Relaxed structures from a DFT study of Ti substituting for Al at the coincidence interface of NiAl(110) with N-terminated wurtzite AlN(000-1)

They can include metastable forms and reference structures, such as a clean host or a free molecule. Learned potentials proposed many of the starting structures, and made any amorphous part.

A slab (Al97N44Ni54Ti, net moment 6.8 μB), relaxed in r2SCAN with the first 38 atoms held:
196
Lattice="0 8.0993 0 -11.4542 0 0 0 0 35.66" pbc="T T F"
N -9.78 0.406 13.835
N -4.585 1.871 13.835
N -7.696 2.583 13.781
N -10.831 3.317 13.76
N -2.509 4.079 13.802
N -5.62 4.825 13.829
N -8.712 5.543 13.826
N -0.382 6.274 13.809
N -3.549 7.023 13.772
N -6.683 7.758 13.758
N -1.451 1.138 13.863
Al -2.155 5.847 14.304
Al -3.206 0.655 14.429
Al -6.334 1.389 14.372
Al -9.443 2.183 14.405
Al -10.458 5.036 14.375
Al -5.301 6.611 14.374
Al -1.115 2.923 14.454
Al -4.247 3.633 14.496
Al -7.349 4.309 14.469
Al -8.4 7.311 14.474
Al -0.059 8.02 14.504
Ni -9.267 3.592 16.743
Ni -6.362 7.704 16.664
Ni -3.523 7.71 16.779
Al -7.821 1.606 16.923
Al -4.938 1.633 16.898
Al -2.098 1.623 16.938
Ni -6.432 3.643 16.889
Ni -0.684 3.629 16.87
Ni -3.584 3.658 16.941
Ni -9.199 7.661 16.92
Al -10.706 1.596 16.952
Al -10.674 5.668 17.004
Al -7.819 5.661 16.959
Al -4.978 5.652 16.973
Al -2.094 5.662 17.019
Ni -0.631 7.693 16.954
N -6.326 1.444 6.546
N -4.243 3.665 6.542
N -10.491 5.133 6.516
N -0.078 8.073 6.501
N -3.202 0.723 6.624
N -9.449 2.194 6.63
N -1.124 2.918 6.631
N -7.367 4.394 6.619
N -2.156 5.873 6.639
N -5.283 6.605 6.553
N -8.406 7.347 6.626
Al -9.85 0.407 6.948
Al -1.403 1.105 6.947
Al -4.621 1.936 6.921
Al -5.57 4.859 6.919
Al -0.35 6.331 6.904
Al -6.606 7.797 6.928
Al -7.655 2.588 6.962
Al -10.818 3.434 6.965
Al -2.547 4.088 6.974
Al -8.801 5.559 6.952
Al -3.588 7.039 6.977
N -9.772 0.4 8.892
N -1.465 1.147 8.892
N -4.56 1.859 8.895
N -7.714 2.622 8.901
N -10.828 3.327 8.91
N -2.482 4.087 8.912
N -5.63 4.804 8.892
N -8.729 5.556 8.896
N -0.418 6.29 8.902
N -3.518 7.028 8.92
N -6.675 7.759 8.904
Al -3.197 0.696 9.441
Al -6.317 1.422 9.38
Al -9.447 2.153 9.433
Al -1.121 2.892 9.439
Al -4.247 3.627 9.395
Al -7.361 4.376 9.435
Al -10.489 5.109 9.389
Al -2.142 5.844 9.442
Al -5.292 6.57 9.381
Al -8.406 7.315 9.431
Al -0.08 8.052 9.394
N -6.322 1.446 11.326
N -9.449 2.172 11.346
N -4.25 3.654 11.337
N -10.48 5.123 11.338
N -5.29 6.594 11.326
N -8.425 7.333 11.349
N -0.082 8.081 11.344
N -3.198 0.718 11.366
N -1.13 2.911 11.353
N -7.366 4.388 11.355
N -2.156 5.861 11.37
Al -6.671 7.783 11.837
Al -9.792 0.419 11.903
Al -1.453 1.159 11.92
Al -4.584 1.901 11.886
Al -7.701 2.623 11.862
Al -10.831 3.36 11.855
Al -2.51 4.093 11.883
Al -5.62 4.838 11.889
Al -8.735 5.574 11.894
Al -0.396 6.315 11.871
Al -3.549 7.052 11.851
Ni -9.239 1.588 18.946
Ni -6.387 1.63 18.949
Al -10.67 3.629 18.894
Al -7.839 3.629 18.892
Al -4.98 3.642 18.933
Al -2.099 3.642 18.927
Al -10.669 7.685 18.94
Al -7.789 7.688 18.892
Al -4.976 7.699 18.851
Al -2.121 7.695 18.909
Ni -3.55 1.633 18.977
Ni -0.673 1.609 18.972
Ni -9.221 5.662 18.995
Ni -6.402 5.651 19.004
Ni -3.562 5.672 18.976
Ni -0.652 5.666 18.976
Ni -9.246 3.634 20.932
Ni -0.66 3.639 20.935
Ni -6.387 7.69 20.923
Ni -3.547 7.692 20.924
Al -10.68 1.614 20.958
Al -7.821 1.611 20.959
Al -4.968 1.613 20.967
Al -2.101 1.616 20.969
Ni -6.399 3.637 20.979
Ni -3.537 3.643 20.98
Al -10.681 5.66 20.982
Al -7.824 5.662 20.999
Al -4.964 5.668 20.99
Al -2.098 5.666 20.979
Ni -9.238 7.688 20.973
Ni -0.669 7.69 20.958
Ni -9.253 1.596 22.976
Ni -6.392 1.615 22.967
Ni -3.538 1.618 22.973
Ni -0.659 1.603 22.974
Al -10.68 3.637 22.974
Al -7.842 3.634 22.989
Al -4.971 3.637 23.012
Al -2.077 3.641 22.99
Ni -6.393 5.646 23.005
Ni -9.263 5.672 23.023
Ni -3.531 5.653 22.998
Ni -0.654 5.673 23.009
Al -10.683 7.685 22.983
Al -7.807 7.685 22.994
Al -4.969 7.686 22.989
Al -2.111 7.685 22.981
Al -10.681 1.643 25
Al -7.812 1.612 24.991
Al -4.983 1.624 25.018
Al -2.111 1.617 24.955
Ni -9.246 3.633 25.019
Ni -3.536 3.648 25.023
Ni -0.624 3.635 25.022
Al -7.82 5.673 25.016
Al -4.977 5.677 25.035
Al -2.091 5.672 25.004
Ni -9.264 7.687 25.02
Ni -6.398 7.701 25.046
Ni -3.558 7.694 25.018
Ni -0.629 7.689 25.008
Ni -6.44 3.652 25.052
Al -10.678 5.626 25.062
Ni -9.275 1.583 26.921
Ni -0.696 1.625 26.915
Ni -3.497 1.622 26.984
Ni -6.44 1.656 27.031
Al -2.067 3.668 26.978
Ni -9.203 5.711 27.003
Ni -3.507 5.715 27.023
Ni -0.65 5.701 27.029
Al -2.073 7.708 26.975
Ni -10.612 3.659 27.118
Ti -4.98 3.668 27.093
Ni -6.475 5.685 27.062
Al -10.634 7.698 27.105
Al -7.846 7.737 27.11
Al -5.029 7.713 27.121
Al -7.953 3.57 27.166
Al -10.759 1.821 28.822
Ni -0.82 3.692 28.907
Ni -3.447 7.731 28.909
Ni -0.726 7.74 28.896
Ni -6.202 3.74 28.982
Ni -3.466 3.687 28.969
Al -10.649 5.516 28.975
Al -4.895 1.622 29.05
Al -7.915 5.473 29.073
Al -4.899 5.763 29.124
Al -2.091 1.646 29.161
Al -2.076 5.726 29.184

A slab (Al97N44Ni54Ti, net moment 6.8 μB), relaxed in r2SCAN with the first 38 atoms held:
196
Lattice="0 8.0993 0 -11.4542 0 0 0 0 35.66" pbc="T T F"
N -9.78 0.406 13.835
N -4.585 1.871 13.835
N -7.696 2.583 13.781
N -10.831 3.317 13.76
N -2.509 4.079 13.802
N -5.62 4.825 13.829
N -8.712 5.543 13.826
N -0.382 6.274 13.809
N -3.549 7.023 13.772
N -6.683 7.758 13.758
N -1.451 1.138 13.863
Al -2.155 5.847 14.304
Al -3.206 0.655 14.429
Al -6.334 1.389 14.372
Al -9.443 2.183 14.405
Al -10.458 5.036 14.375
Al -5.301 6.611 14.374
Al -1.115 2.923 14.454
Al -4.247 3.633 14.496
Al -7.349 4.309 14.469
Al -8.4 7.311 14.474
Al -0.059 8.02 14.504
Ni -9.267 3.592 16.743
Ni -6.362 7.704 16.664
Ni -3.523 7.71 16.779
Al -7.821 1.606 16.923
Al -4.938 1.633 16.898
Al -2.098 1.623 16.938
Ni -6.432 3.643 16.889
Ni -0.684 3.629 16.87
Ni -3.584 3.658 16.941
Ni -9.199 7.661 16.92
Al -10.706 1.596 16.952
Al -10.674 5.668 17.004
Al -7.819 5.661 16.959
Al -4.978 5.652 16.973
Al -2.094 5.662 17.019
Ni -0.631 7.693 16.954
N -6.326 1.444 6.546
N -4.243 3.665 6.541
N -10.491 5.133 6.515
N -0.078 8.073 6.5
N -3.202 0.723 6.624
N -9.449 2.194 6.63
N -1.124 2.918 6.631
N -7.366 4.394 6.619
N -2.156 5.873 6.639
N -5.283 6.605 6.552
N -8.406 7.347 6.626
Al -9.85 0.406 6.948
Al -1.403 1.105 6.947
Al -4.621 1.936 6.921
Al -5.57 4.859 6.919
Al -0.35 6.331 6.904
Al -6.606 7.796 6.928
Al -7.655 2.588 6.962
Al -10.818 3.434 6.965
Al -2.547 4.087 6.974
Al -8.801 5.559 6.952
Al -3.588 7.039 6.976
N -9.772 0.4 8.892
N -1.465 1.147 8.892
N -4.56 1.859 8.895
N -7.714 2.622 8.901
N -10.828 3.327 8.91
N -2.482 4.087 8.912
N -5.63 4.804 8.892
N -8.729 5.556 8.896
N -0.418 6.29 8.902
N -3.518 7.028 8.92
N -6.675 7.759 8.904
Al -3.197 0.696 9.441
Al -6.317 1.422 9.38
Al -9.447 2.153 9.433
Al -1.122 2.892 9.439
Al -4.247 3.627 9.395
Al -7.361 4.376 9.434
Al -10.489 5.109 9.389
Al -2.142 5.844 9.442
Al -5.292 6.57 9.381
Al -8.406 7.314 9.431
Al -0.08 8.052 9.394
N -6.322 1.446 11.326
N -9.449 2.172 11.346
N -4.25 3.654 11.337
N -10.48 5.123 11.338
N -5.29 6.594 11.326
N -8.425 7.333 11.349
N -0.082 8.081 11.344
N -3.198 0.718 11.366
N -1.13 2.911 11.353
N -7.366 4.388 11.355
N -2.156 5.861 11.37
Al -6.671 7.783 11.837
Al -9.792 0.419 11.903
Al -1.453 1.159 11.92
Al -4.584 1.901 11.886
Al -7.701 2.623 11.862
Al -10.831 3.36 11.855
Al -2.51 4.093 11.883
Al -5.62 4.838 11.889
Al -8.735 5.573 11.894
Al -0.396 6.315 11.871
Al -3.549 7.052 11.851
Ni -9.24 1.586 18.948
Ni -6.387 1.629 18.948
Al -10.67 3.628 18.893
Al -7.841 3.628 18.891
Al -4.98 3.641 18.931
Al -2.098 3.642 18.925
Al -10.669 7.685 18.94
Al -7.789 7.688 18.893
Al -4.976 7.698 18.853
Al -2.122 7.695 18.91
Ni -3.548 1.633 18.978
Ni -0.673 1.609 18.977
Ni -6.403 5.65 19.002
Ni -9.223 5.662 18.995
Ni -3.56 5.671 18.974
Ni -0.651 5.667 18.976
Ni -9.248 3.634 20.932
Ni -0.659 3.64 20.934
Ni -6.387 7.689 20.927
Ni -3.545 7.69 20.933
Al -10.682 1.615 20.964
Al -7.822 1.611 20.962
Al -4.966 1.613 20.965
Al -2.101 1.615 20.974
Ni -6.403 3.638 20.969
Ni -3.535 3.643 20.968
Al -10.679 5.662 20.983
Al -7.825 5.664 20.999
Al -4.966 5.667 20.987
Al -2.099 5.666 20.978
Ni -9.24 7.693 20.974
Ni -0.669 7.692 20.959
Ni -9.259 1.596 22.981
Ni -6.386 1.617 22.965
Ni -3.538 1.616 22.98
Ni -0.66 1.602 22.985
Al -10.681 3.636 22.98
Al -7.84 3.633 22.988
Al -4.973 3.637 22.992
Al -2.077 3.638 22.987
Ni -6.394 5.646 23.006
Ni -9.264 5.67 23.024
Ni -3.532 5.653 22.996
Ni -0.654 5.668 22.999
Al -10.686 7.682 22.991
Al -7.807 7.684 22.995
Al -4.97 7.685 22.99
Al -2.108 7.685 22.991
Al -10.692 1.636 25.015
Al -7.8 1.606 24.969
Al -4.983 1.618 25.014
Al -2.1 1.61 24.973
Ni -9.241 3.622 25.019
Ni -6.435 3.647 25.036
Ni -3.541 3.64 24.985
Ni -0.63 3.634 25.026
Al -7.823 5.668 25.016
Al -4.977 5.671 25.025
Al -2.095 5.673 24.995
Ni -9.259 7.687 25.022
Ni -3.565 7.693 25.032
Ni -0.63 7.682 25.023
Al -10.676 5.632 25.062
Ni -6.397 7.688 25.063
Ni -9.246 1.574 26.915
Al -2.108 3.656 26.945
Ni -3.52 1.609 26.976
Ni -0.646 1.645 27.03
Ni -6.435 1.659 27.028
Al -4.945 3.658 26.98
Ni -9.189 5.71 27.013
Ni -3.533 5.709 27.014
Ni -0.683 5.687 27.015
Al -2.088 7.711 26.979
Al -7.939 3.562 27.147
Ni -10.598 3.661 27.118
Ni -6.45 5.663 27.051
Al -10.627 7.696 27.123
Al -7.83 7.726 27.116
Al -5.037 7.712 27.133
Ti -10.608 1.994 28.847
Ni -6.208 3.724 28.899
Ni -3.484 3.695 28.909
Ni -0.843 3.702 28.865
Ni -3.468 7.742 28.913
Ni -0.729 7.763 28.877
Al -4.909 1.67 29.031
Al -10.675 5.531 28.981
Al -7.928 5.392 29.074
Al -4.915 5.715 29.103
Al -2.093 1.648 29.153
Al -2.098 5.753 29.177

A slab (Al97N44Ni54Ti, net moment 6.8 μB), relaxed in r2SCAN with the first 38 atoms held:
196
Lattice="0 8.0993 0 -11.4542 0 0 0 0 35.66" pbc="T T F"
N -9.78 0.406 13.835
N -4.585 1.871 13.835
N -7.696 2.583 13.781
N -10.831 3.317 13.76
N -2.509 4.079 13.802
N -5.62 4.825 13.829
N -8.712 5.543 13.826
N -0.382 6.274 13.809
N -3.549 7.023 13.772
N -6.683 7.758 13.758
N -1.451 1.138 13.863
Al -2.155 5.847 14.304
Al -3.206 0.655 14.429
Al -6.334 1.389 14.372
Al -9.443 2.183 14.405
Al -10.458 5.036 14.375
Al -5.301 6.611 14.374
Al -1.115 2.923 14.454
Al -4.247 3.633 14.496
Al -7.349 4.309 14.469
Al -8.4 7.311 14.474
Al -0.059 8.02 14.504
Ni -9.267 3.592 16.743
Ni -6.362 7.704 16.664
Ni -3.523 7.71 16.779
Al -7.821 1.606 16.923
Al -4.938 1.633 16.898
Al -2.098 1.623 16.938
Ni -6.432 3.643 16.889
Ni -0.684 3.629 16.87
Ni -3.584 3.658 16.941
Ni -9.199 7.661 16.92
Al -10.706 1.596 16.952
Al -10.674 5.668 17.004
Al -7.819 5.661 16.959
Al -4.978 5.652 16.973
Al -2.094 5.662 17.019
Ni -0.631 7.693 16.954
N -6.326 1.444 6.546
N -4.243 3.665 6.541
N -10.492 5.133 6.515
N -0.078 8.073 6.5
N -3.202 0.723 6.624
N -9.449 2.194 6.629
N -1.124 2.918 6.631
N -7.366 4.394 6.619
N -2.156 5.873 6.639
N -5.283 6.605 6.552
N -8.406 7.347 6.626
Al -9.85 0.407 6.948
Al -1.402 1.105 6.947
Al -4.621 1.936 6.921
Al -5.57 4.859 6.919
Al -0.35 6.331 6.904
Al -6.606 7.797 6.928
Al -7.655 2.587 6.962
Al -10.818 3.434 6.965
Al -2.547 4.087 6.974
Al -8.801 5.559 6.953
Al -3.589 7.039 6.977
N -9.772 0.399 8.892
N -1.465 1.147 8.892
N -4.56 1.859 8.895
N -7.714 2.622 8.901
N -10.828 3.327 8.91
N -2.482 4.087 8.912
N -5.63 4.804 8.892
N -8.729 5.556 8.896
N -0.418 6.29 8.902
N -3.518 7.028 8.92
N -6.675 7.759 8.903
Al -3.197 0.696 9.441
Al -6.317 1.422 9.38
Al -9.447 2.153 9.433
Al -1.122 2.892 9.439
Al -4.247 3.627 9.395
Al -7.361 4.376 9.434
Al -10.489 5.109 9.389
Al -2.142 5.844 9.442
Al -5.292 6.57 9.381
Al -8.406 7.314 9.431
Al -0.08 8.052 9.394
N -6.322 1.446 11.326
N -9.449 2.172 11.346
N -4.25 3.654 11.337
N -10.48 5.123 11.338
N -5.29 6.594 11.326
N -8.425 7.332 11.349
N -0.082 8.081 11.344
N -3.198 0.718 11.366
N -1.13 2.911 11.353
N -7.366 4.388 11.355
N -2.156 5.861 11.37
Al -6.671 7.782 11.837
Al -9.792 0.419 11.903
Al -1.453 1.158 11.92
Al -4.584 1.901 11.886
Al -7.701 2.623 11.862
Al -10.831 3.359 11.855
Al -2.51 4.093 11.883
Al -5.62 4.838 11.889
Al -8.735 5.573 11.894
Al -0.396 6.315 11.871
Al -3.549 7.051 11.851
Ni -9.239 1.587 18.943
Ni -6.388 1.629 18.948
Al -10.67 3.63 18.892
Al -7.84 3.629 18.891
Al -4.98 3.641 18.932
Al -2.098 3.642 18.925
Al -10.669 7.684 18.941
Al -7.789 7.686 18.892
Al -4.975 7.697 18.854
Al -2.122 7.694 18.911
Ni -3.55 1.633 18.974
Ni -0.671 1.609 18.968
Ni -6.403 5.649 19.005
Ni -9.223 5.662 18.998
Ni -3.559 5.671 18.98
Ni -0.652 5.667 18.981
Ni -9.248 3.632 20.927
Ni -0.658 3.636 20.933
Ni -6.388 7.687 20.926
Ni -3.546 7.692 20.934
Al -10.679 1.612 20.956
Al -7.82 1.609 20.959
Al -4.97 1.614 20.963
Al -2.102 1.614 20.964
Ni -6.406 3.639 20.971
Ni -3.534 3.642 20.971
Al -10.681 5.66 20.991
Al -7.827 5.663 21.003
Al -4.964 5.666 20.992
Al -2.096 5.666 20.987
Ni -9.238 7.688 20.974
Ni -0.669 7.691 20.961
Ni -9.252 1.596 22.969
Ni -6.392 1.62 22.971
Ni -3.541 1.618 22.966
Ni -0.657 1.601 22.963
Al -10.679 3.637 22.976
Al -7.843 3.633 22.989
Al -4.973 3.639 22.993
Al -2.074 3.639 22.985
Ni -6.398 5.644 23.01
Ni -9.265 5.671 23.036
Ni -3.529 5.65 23.011
Ni -0.65 5.669 23.032
Al -10.682 7.682 22.989
Al -7.809 7.686 23
Al -4.971 7.683 22.988
Al -2.109 7.684 22.987
Al -10.68 1.64 24.988
Al -7.815 1.608 24.992
Al -4.986 1.623 25.002
Al -2.108 1.612 24.951
Ni -9.242 3.627 25.016
Ni -6.438 3.649 25.036
Ni -3.527 3.64 24.982
Ni -0.631 3.635 25.024
Al -7.826 5.672 25.029
Al -4.972 5.673 25.025
Al -2.094 5.677 25.025
Ni -9.261 7.689 25.032
Ni -3.563 7.696 25.027
Ni -0.634 7.687 25.01
Al -10.677 5.625 25.089
Ni -6.395 7.694 25.055
Ni -9.287 1.592 26.926
Ni -0.68 1.645 26.9
Ni -3.534 1.62 26.951
Ni -6.422 1.675 27.038
Al -4.937 3.677 26.964
Al -2.097 3.662 26.972
Ni -9.192 5.725 27.041
Ni -6.437 5.674 27.041
Al -2.082 7.725 26.989
Al -7.946 3.569 27.148
Ni -10.603 3.682 27.108
Ni -3.519 5.724 27.065
Ni -0.693 5.693 27.089
Al -10.644 7.694 27.096
Al -7.831 7.749 27.109
Al -5.032 7.715 27.114
Al -10.758 1.82 28.837
Ni -6.198 3.734 28.884
Ni -3.511 3.687 28.908
Ni -0.801 3.694 28.878
Ni -3.472 7.747 28.907
Ni -0.713 7.761 28.906
Al -4.919 1.657 29.032
Al -10.657 5.585 29.037
Al -2.111 1.662 29.146
Al -7.887 5.446 29.051
Al -4.923 5.735 29.131
Ti -2.078 5.725 29.216

A slab (Al97N44Ni54Ti, net moment 6.8 μB), relaxed in r2SCAN with the first 38 atoms held:
196
Lattice="0 8.0993 0 -11.4542 0 0 0 0 35.66" pbc="T T F"
N -9.78 0.406 13.835
N -4.585 1.871 13.835
N -7.696 2.583 13.781
N -10.831 3.317 13.76
N -2.509 4.079 13.802
N -5.62 4.825 13.829
N -8.712 5.543 13.826
N -0.382 6.274 13.809
N -3.549 7.023 13.772
N -6.683 7.758 13.758
N -1.451 1.138 13.863
Al -2.155 5.847 14.304
Al -3.206 0.655 14.429
Al -6.334 1.389 14.372
Al -9.443 2.183 14.405
Al -10.458 5.036 14.375
Al -5.301 6.611 14.374
Al -1.115 2.923 14.454
Al -4.247 3.633 14.496
Al -7.349 4.309 14.469
Al -8.4 7.311 14.474
Al -0.059 8.02 14.504
Ni -9.267 3.592 16.743
Ni -6.362 7.704 16.664
Ni -3.523 7.71 16.779
Al -7.821 1.606 16.923
Al -4.938 1.633 16.898
Al -2.098 1.623 16.938
Ni -6.432 3.643 16.889
Ni -0.684 3.629 16.87
Ni -3.584 3.658 16.941
Ni -9.199 7.661 16.92
Al -10.706 1.596 16.952
Al -10.674 5.668 17.004
Al -7.819 5.661 16.959
Al -4.978 5.652 16.973
Al -2.094 5.662 17.019
Ni -0.631 7.693 16.954
N -6.326 1.444 6.546
N -4.243 3.665 6.54
N -10.491 5.133 6.515
N -0.078 8.073 6.5
N -3.202 0.723 6.624
N -9.449 2.194 6.629
N -1.124 2.918 6.631
N -7.366 4.394 6.619
N -2.156 5.873 6.64
N -5.283 6.606 6.553
N -8.406 7.347 6.626
Al -9.85 0.407 6.948
Al -1.402 1.105 6.947
Al -4.621 1.937 6.921
Al -5.57 4.859 6.919
Al -0.35 6.331 6.904
Al -6.606 7.797 6.928
Al -7.655 2.588 6.962
Al -10.818 3.434 6.965
Al -2.547 4.087 6.974
Al -8.801 5.559 6.953
Al -3.588 7.039 6.977
N -9.772 0.4 8.892
N -1.465 1.147 8.892
N -4.56 1.859 8.895
N -7.714 2.622 8.901
N -10.828 3.327 8.91
N -2.482 4.087 8.911
N -5.63 4.804 8.892
N -8.729 5.556 8.896
N -0.418 6.29 8.902
N -3.518 7.028 8.92
N -6.675 7.759 8.903
Al -3.197 0.696 9.441
Al -6.317 1.422 9.38
Al -9.447 2.153 9.433
Al -1.122 2.893 9.439
Al -4.247 3.627 9.395
Al -7.361 4.376 9.434
Al -10.489 5.109 9.389
Al -2.142 5.844 9.442
Al -5.292 6.57 9.381
Al -8.406 7.315 9.431
Al -0.08 8.052 9.394
N -6.322 1.446 11.326
N -9.449 2.172 11.346
N -4.25 3.654 11.337
N -10.48 5.123 11.338
N -5.29 6.594 11.326
N -8.425 7.333 11.349
N -0.082 8.081 11.344
N -3.198 0.718 11.366
N -1.13 2.911 11.353
N -7.366 4.388 11.355
N -2.156 5.861 11.37
Al -6.671 7.783 11.837
Al -9.792 0.419 11.903
Al -1.453 1.159 11.92
Al -4.584 1.901 11.886
Al -7.701 2.623 11.862
Al -10.831 3.36 11.855
Al -2.51 4.093 11.883
Al -5.62 4.839 11.889
Al -8.735 5.574 11.894
Al -0.396 6.315 11.871
Al -3.549 7.052 11.851
Ni -9.24 1.586 18.945
Ni -6.389 1.627 18.942
Al -10.67 3.628 18.892
Al -7.839 3.628 18.891
Al -4.981 3.64 18.933
Al -2.098 3.641 18.927
Al -10.669 7.683 18.941
Al -7.791 7.685 18.892
Al -4.976 7.697 18.852
Al -2.12 7.693 18.91
Ni -3.547 1.632 18.974
Ni -0.671 1.609 18.973
Ni -6.403 5.648 19.008
Ni -9.223 5.661 18.996
Ni -3.56 5.671 18.979
Ni -0.651 5.665 18.977
Ni -9.248 3.631 20.925
Ni -0.656 3.637 20.936
Ni -6.389 7.687 20.923
Ni -3.545 7.69 20.928
Al -10.68 1.611 20.961
Al -7.824 1.608 20.958
Al -4.97 1.611 20.958
Al -2.097 1.613 20.969
Ni -6.406 3.635 20.974
Ni -3.535 3.639 20.973
Al -10.679 5.658 20.986
Al -7.826 5.661 21.003
Al -4.966 5.663 20.992
Al -2.097 5.663 20.984
Ni -9.241 7.686 20.976
Ni -0.666 7.688 20.961
Ni -9.256 1.595 22.978
Ni -6.395 1.615 22.958
Ni -3.54 1.613 22.959
Ni -0.651 1.599 22.981
Al -10.678 3.632 22.981
Al -7.843 3.632 22.987
Al -4.974 3.633 22.994
Al -2.075 3.638 22.987
Ni -6.396 5.648 23.023
Ni -3.534 5.646 23.008
Ni -9.264 5.668 23.033
Ni -0.647 5.667 23.012
Al -10.68 7.682 22.997
Al -7.814 7.682 22.994
Al -4.971 7.683 22.98
Al -2.106 7.678 22.983
Al -2.113 1.606 24.941
Al -10.678 1.636 25.026
Al -7.813 1.603 24.98
Al -4.982 1.616 25.001
Ni -9.238 3.624 25.015
Ni -6.434 3.647 25.032
Ni -3.538 3.64 24.987
Ni -0.631 3.63 25.031
Al -7.82 5.665 25.028
Al -4.977 5.667 25.038
Al -2.099 5.67 25.003
Ni -9.252 7.679 25.047
Ni -6.4 7.69 25.033
Ni -3.57 7.687 25.013
Ni -0.628 7.681 25.015
Al -10.673 5.619 25.079
Ni -9.243 1.568 26.945
Ni -0.736 1.628 26.93
Ni -6.43 1.65 27
Ni -3.496 1.619 26.955
Al -4.95 3.64 26.984
Al -2.099 3.673 26.959
Ni -9.184 5.702 27.029
Ni -0.678 5.685 27.02
Al -2.093 7.685 26.96
Ni -10.608 3.643 27.116
Al -7.944 3.568 27.134
Ni -6.421 5.658 27.109
Ni -3.58 5.705 27.078
Al -10.635 7.69 27.112
Al -7.809 7.717 27.134
Al -5.031 7.722 27.108
Al -10.772 1.807 28.821
Ni -6.24 3.669 28.905
Ni -3.509 3.704 28.913
Ni -0.832 3.676 28.885
Ni -3.451 7.725 28.894
Ni -0.745 7.743 28.887
Al -4.908 1.629 29.027
Al -10.682 5.526 28.955
Al -7.922 5.411 29.107
Al -2.123 1.651 29.163
Ti -4.964 5.696 29.162
Al -2.089 5.716 29.172
